First-principles data

When a Ga atom (neighbours O at 1.82, 1.84 and 1.84 Å; nearest metal Ga at 3.16 Å; 1.8 Å from the defect) with the most spin in its sphere at an O vacancy (charge +1; the missing O was bonded to 1 In and 2 Ga; nearest metals Ga at 1.8 Å, In at 2.1 Å, Ga at 2.6 Å, Ga at 3.4 Å and Ga at 3.7 Å) in amorphous 2:3:1 indium-gallium-zinc oxide is calculated with r2SCAN meta-GGA (remark: a learned potential made the glass; this form is never the stable one in HSE06), the net s spin on the atom (in its PAW sphere) is 0.049 electrons, the net p spin on the atom (in its PAW sphere) is 0.067 electrons and the net d spin on the atom (in its PAW sphere) is 0.010 electrons.